Simulation summary

Cu3FeZr4 (space group #47) by MACE-MPA-0 (machine-learned potential) => B0 116 GPa